| Crystal | System | Method | Remark | Result |
|---|---|---|---|---|
| the gas-phase reaction Al(CH3)3 + cyclo[CH2SiH2CH2SiH2] → Al(CH2SiH2CH2SiH2CH3)(CH3)2 | second reactant: a molecular model of a carbosilane ring of two Si; surface modeled: a low-k organosilicate | transition-state theory with Eckart tunneling on PW6B95-D3(BJ)//ωB97X-D3(BJ) | not checked against measurements | log10 k at 100 °C (high-pressure limit, k in cm³ molecule⁻¹ s⁻¹) -27.2; log10 k at 200 °C (high-pressure limit, k in cm³ molecule⁻¹ s⁻¹) -24.6; log10 k at 300 °C (high-pressure limit, k in cm³ molecule⁻¹ s⁻¹) -22.9; log10 k at 400 °C (high-pressure limit, k in cm³ molecule⁻¹ s⁻¹) -21.7 |
| vapor-phase ligand metathesis of SiBr4 with AlCl3 giving SiBr3Cl and AlBrCl2 | - | transition-state theory with Eckart tunneling on CCSD(T)//ωB97X-D3(BJ) | not checked against measurements; its basis overbinds saddles with such heavy atoms, so the barrier is probably too low | log10 k at 100 °C (high-pressure limit, k in cm³ molecule⁻¹ s⁻¹) -24.3; log10 k at 200 °C (high-pressure limit, k in cm³ molecule⁻¹ s⁻¹) -22.3; log10 k at 300 °C (high-pressure limit, k in cm³ molecule⁻¹ s⁻¹) -21.0; log10 k at 400 °C (high-pressure limit, k in cm³ molecule⁻¹ s⁻¹) -20.0 |
| the gas-phase ligand exchange Co(CH2CHCH2)(CO)3 + SiH3N(CH3)2 → Co(N(CH3)2)(CO)3 + SiH3CH2CHCH2 | - | transition-state theory with Eckart tunneling on ωB97M-V//ωB97X-D3(BJ) | not checked against measurements; needs a change of spin, so may be far slower | log₁₀ k∞ at 100 °C (triplet PES, k∞ in cm³ molec⁻¹ s⁻¹) -37.6; log₁₀ k∞ at 200 °C (triplet PES, k∞ in cm³ molec⁻¹ s⁻¹) -32.7; log₁₀ k∞ at 300 °C (triplet PES, k∞ in cm³ molec⁻¹ s⁻¹) -29.5; log₁₀ k∞ at 400 °C (triplet PES, k∞ in cm³ molec⁻¹ s⁻¹) -27.2 |
| the gas-phase oxidative addition Ru(Me-amd)2(CO) + H2O → RuH(Me-amd)2(OH)(CO) | Me-amd: N,N'-dimethylacetamidinate | transition-state theory with Eckart tunneling on PBE0-D3(BJ)//ωB97X-D3(BJ) | the same calculation in ωB97M-V missed its lab check on rates; part of the path wasn't followed, so the barrier may be higher; may be far slower at low pressure | log10 k at 100 °C (high-pressure limit, k in cm³ molecule⁻¹ s⁻¹) -26.7; log10 k at 200 °C (high-pressure limit, k in cm³ molecule⁻¹ s⁻¹) -24.0; log10 k at 300 °C (high-pressure limit, k in cm³ molecule⁻¹ s⁻¹) -22.2; log10 k at 400 °C (high-pressure limit, k in cm³ molecule⁻¹ s⁻¹) -20.8 |
| vapor-phase ligand metathesis of MoO2Br2 with SiCl4 giving MoO2BrCl and SiBrCl3 | - | transition-state theory with Eckart tunneling on PBE0-D3(BJ)//ωB97X-D3(BJ) | not checked against measurements | log10 k at 100 °C (high-pressure limit, k in cm³ molecule⁻¹ s⁻¹) -32.3; log10 k at 200 °C (high-pressure limit, k in cm³ molecule⁻¹ s⁻¹) -28.6; log10 k at 300 °C (high-pressure limit, k in cm³ molecule⁻¹ s⁻¹) -26.2; log10 k at 400 °C (high-pressure limit, k in cm³ molecule⁻¹ s⁻¹) -24.5 |
| the gas-phase reaction MoCl5 + Si(NH2)(OSiH3)3 → Mo(NHSi(OSiH3)3)Cl4 + HCl | second reactant: a molecular model of an amino group on oxide; surface modeled: silicon oxynitride | transition-state theory with Eckart tunneling on ωB97M-V//ωB97X-D3(BJ) | not checked against measurements | log10 k at 100 °C (high-pressure limit, k in cm³ molecule⁻¹ s⁻¹) -18.5; log10 k at 200 °C (high-pressure limit, k in cm³ molecule⁻¹ s⁻¹) -18.2; log10 k at 300 °C (high-pressure limit, k in cm³ molecule⁻¹ s⁻¹) -18.0; log10 k at 400 °C (high-pressure limit, k in cm³ molecule⁻¹ s⁻¹) -17.8 |
| the gas-phase oxidative addition Ru(CO)3 + CH3OH → RuH(CH3O)(CO)3 | - | transition-state theory with Eckart tunneling on PW6B95-D3(BJ)//ωB97X-D3(BJ) | the same calculation in ωB97M-V missed its lab check on rates; overstated, as the saddle lies below the reactants; may be far slower at low pressure | log10 k at 100 °C (high-pressure limit, k in cm³ molecule⁻¹ s⁻¹) -14.1; log10 k at 200 °C (high-pressure limit, k in cm³ molecule⁻¹ s⁻¹) -14.2; log10 k at 300 °C (high-pressure limit, k in cm³ molecule⁻¹ s⁻¹) -14.2; log10 k at 400 °C (high-pressure limit, k in cm³ molecule⁻¹ s⁻¹) -14.2 |
| gas-phase addition of SiH2Cl2 to RuO4 to form RuO3(SiH2ClO)Cl | - | transition-state theory with Eckart tunneling on r2SCAN-D4//ωB97X-D3(BJ) | not checked against measurements; may be far slower at low pressure | log10 k at 100 °C (high-pressure limit, k in cm³ molecule⁻¹ s⁻¹) -28.3; log10 k at 200 °C (high-pressure limit, k in cm³ molecule⁻¹ s⁻¹) -25.2; log10 k at 300 °C (high-pressure limit, k in cm³ molecule⁻¹ s⁻¹) -23.2; log10 k at 400 °C (high-pressure limit, k in cm³ molecule⁻¹ s⁻¹) -21.8 |